DFT results

Task: estimate the a learned potential, on a structure that the potential relaxed and DFT didn't result for BaSn2F4 [P4/nmm].
Answer: V$_{MLIP}$ (MLIP-relaxed geometry, not DFT-relaxed) 20.96 Å3/atom, MLIP formation energy (MLIP-relaxed structure, no DFT relaxation) -2.732 eV per atom and energy relative to competing phases from a machine-learning potential, on a geometry optimized with the potential but not with DFT 114 meV/atom

Task: estimate the r2SCAN+rVV10, for the best-conducting or the mean polarisation result for yttrium tritelluride (YTe$_3$) [Cmcm] (wavelength: 633, thickness: 10) (remark: above a zero of ε1 at 2.45 eV that is too damped to count).
Answer: lowest plasmon energy for the most conductive or the average polarisation 16.58 eV

Task: estimate the PBEsol, for the best-conducting or the mean polarisation result for Ca$_4$RuSi [P4/nmm] (wavelength: 633, thickness: 10) (remark: above a zero of ε1 at 3.35 eV that is too damped to count).
Answer: lowest plasmon energy for the most conductive or the average polarisation 6.87 eV

Q: What does Boltzmann equation in PET-MAD, on a structure that the potential relaxed and DFT didn't give for AgCu$_3$O$_2$ [R-3m] (temperature: 300)?
A: The relative weight of the Wigner coherence term in κ$_{lat}$ at 300 K (BTE with an ML interatomic potential) is 6.20 %, the fractional four-phonon scattering rate Γ$_4$/Γ$_{tot}$ of heat-carrying phonons at 300 K from the Boltzmann transport equation (BTE) using an ML interatomic potential is 18.5 %, the MLIP-BTE mean free path Λ$_{50}$ at 50% thermal conductivity accumulation at 300 K is 6.4 nm, the κ$_{lat}$ (a axis, 300 K, MLIP-BTE) is 2.54 W/mK, the BTE-calculated LTC along the b axis at 300 K using a machine-learning force field (MLFF) is 2.54 W/mK and the κ$_L$,c(300 K) from MLIP + phonon BTE is 3.31 W/mK.

Q: What does DFT (r2SCAN) give for MoS$_2$Sn$_2$ [P-6m2]?
A: The rms Fermi velocity is 10.54 10⁵ m/s, the intraband plasma frequency for a-axis polarisation is 8.03 eV, the ω$_p$ (E ∥ b) is 8.03 eV, the intraband plasma frequency for c-axis polarisation is 0.79 eV and the average in-plane plasma frequency (r2SCAN) is 8.03 eV.

Q: What does r2SCAN+U give for AlCu$_3$Ga$_2$O$_6$ [P6$_3$/mcm] (remark: with a line 99% as strong at 643 cm⁻¹)?
A: The frequency of the most intense IR-active mode is 482 cm-1.

Q: What does r2SCAN+U give for Mn3HF5 [Cmmm, orthorhombic]?
A: The volume is 13 Å3/atom.

Task: estimate the DFT (r2SCAN) result for Ti4TaNb2C2N5 [R-3m].
Answer: D$_{calc}$ 7.60 g cm⁻³, E$_{compound}$ − E$_{competing}$ phases 52 meV/atom, E$_{coh}$ per atom 7.07 eV per atom and N(E$_F$) 0.39 per eV per atom

Q: What does DFT (r2SCAN) give for NiTc$_3$ [I4/mmm]?
A: The bulk modulus B$_0$ is 303 GPa.

Task: estimate the DFT (r2SCAN) result for As$_5$BrCl$_2$Ga$_5$H$_5$I$_2$ [P3m1].
Answer: calculated E$_P$ at the smallest direct gap 0.87 eV

Q: What does DFT (r2SCAN) give for rock salt scandium monosulfide [Fm-3m] (spin-orbit: if heavy)?
A: The r2SCAN logarithmically averaged phonon energy ħω_log, with the spin-orbit coupling correction if any is 16.2 meV, the λ$_L$ (clean limit) is 40 nm, the ξ$_{clean}$ (r²SCAN, incl. spin-orbit coupling correction, if any) is 66 nm, the relative spread of the superconducting gap over the Fermi surface (r2SCAN, with any SOC correction) is 54 % and the λ⟨ω²⟩ (r2SCAN, with any SOC correction) is 324 meV².

Q: What does r2SCAN+rVV10 give for B$_3$KSi [R-3m]?
A: The net spin moment is 0.0 μB/atom.

Task: estimate the DFT (r2SCAN) result for C$_3$SiV$_6$ [P2$_1$/m].
Answer: r²SCAN fraction of the positive part of CTE(300 K) compensated by modes with γ$_i$ < 0 0.00 %, orientationally averaged coefficient of linear thermal expansion α$_L$ at 300 K from fully quasiharmonic r²SCAN calculations 6.1 ×10⁻⁶ K⁻¹ and mean linear CTE mismatch with 21 × 10⁻⁶/K at 300 K (r2SCAN) 15.0 ×10⁻⁶ K⁻¹

Task: estimate the DFT (r2SCAN) result for Ir$_2$LaSi$_2$ [I4/mmm].
Answer: shear modulus 108 GPa and Young's modulus E 264 GPa

Q: What does G0W0 with spin-orbit coupling give for BeSe$_2$Zn [R3m]?
A: The calculated energy gap is 3.8 eV.

Task: estimate the DFT (r2SCAN) result for barium metaphosphate (BaP$_2$O$_6$) [P-31m].
Answer: net spin moment 0.0 μB/atom

Q: What does DFT (r2SCAN) give for Co2Al4O9 [C2/m]?
A: The calculated smallest direct band-gap energy E$_g$,dir is 1.93 eV.

Task: estimate the DFT (r2SCAN) result for Al$_7$Ba$_3$Si$_{16}$(1 1 1) [P-43n].
Answer: surface energy per unit area 0.9 J m-2

Task: estimate the r2SCAN+rVV10 result for Ca$_2$Li$_2$N [R-3m].
Answer: formation enthalpy -0.5 eV per atom

Q: What does r2SCAN+U give for BiCoO$_6$Te [P-31c]?
A: The bulk modulus B$_0$ is 160 GPa.

Q: What does DFT (PBEsol) give for NbGaSi [Cmcm]?
A: The ρ(300 K) is 16 μΩ cm.

Task: estimate the phonons alone in r2SCAN, at 300 K result for Ru2InP [Pmmn] (spin-orbit: if heavy).
Answer: ρ$_{ph}$(300 K) 22.68 μΩ cm and electron MFP at 300 K (r²SCAN, incl. SOC correction if any) 9.8 nm

Q: What does r2SCAN+U give for HfMg$_{12}$O$_{18}$V$_4$ [P2/m] (temperature: 300) (remark: without scattering by spins)?
A: The r2SCAN+U Boltzmann-transport lattice thermal conductivity κ$_l$ along the highest-κ direction at 300 K is 19.24 W/mK, the directionally averaged isotopically pure lattice thermal conductivity κ$_{lat}$ at 300 K from the Boltzmann transport equation with r²SCAN+U is 14.04 W/mK, the κ$_{ph}$,a (300 K, r2SCAN+U BTE) is 13.55 W/mK, the lattice thermal conductivity along the b axis at 300 K (BTE, r2SCAN+U) is 19.24 W/mK and the phonon thermal conductivity in the c direction at 300 K from the BTE with r2SCAN+U force constants is 6.94 W/mK.

Q: What does r2SCAN's bands fitted to HSE06's (with spin-orbit coupling) give for AsSbTe$_3$ [C2/m]?
A: The E$_g$ used (HSE06+SOC) is 0.64 eV.

Q: What does DFT (r2SCAN) give for OSiZr [P4/nmm]?
A: The shear modulus is 122 GPa and the Young's modulus E is 300 GPa.

Task: estimate the r2SCAN+rVV10 result for AlAs$_4$Ga$_7$Sb$_4$ [P-42m].
Answer: volume 25 Å3/atom

Q: What does hybrid DFT (HSE06) give for AsGeLaO$_6$ [P312]?
A: The formation enthalpy is -2.2 eV per atom.

Measurements on MgS (cubic, Fm-3m) find a density of 2.68 g/cm³ (298 K).
Task: estimate the hybrid DFT (HSE06) result for NiAs-type magnesium sulphide.
Answer: calculated smallest direct band-gap energy E$_g$,dir 4.69 eV, D$_{calc}$ 2.66 g cm⁻³ and E$_{compound}$ − E$_{competing}$ phases 28 meV/atom

Q: What does DFT (r2SCAN) give for tristrontium tungstate (Sr$_3$WO$_6$) [P2$_1$/c]?
A: The volume is 14 Å3/atom.

Task: estimate the r2SCAN+rVV10 result for AlBrIInTe$_2$ [P3m1].
Answer: shear modulus 11 GPa and Young's modulus E 27 GPa

Task: estimate the a learned potential, harmonic, on a structure that the potential relaxed and DFT didn't result for TaReB [Pmma].
Answer: lowest zone-center optical phonon frequency (MLIP, imaginary shown as negative) 89 cm-1, highest zone-centre mode wavenumber from an ML force field neglecting LO/TO splitting 605 cm-1, phonon ω$_{min}$ over cell-doubling q (ML potential, < 0 if imaginary) 49 cm-1, imaginary soft-mode frequency from an ML potential (most negative value, 0 if none) 0 cm-1, highest phonon frequency from a machine-learned interatomic potential 657 cm-1 and mean phonon frequency ⟨ω⟩ (MLIP) 285 cm-1

Task: estimate the phonons alone in PBEsol, at 300 K result for SrCaNi2H6 [Fm-3m].
Answer: electron MFP at 300 K 46.3 nm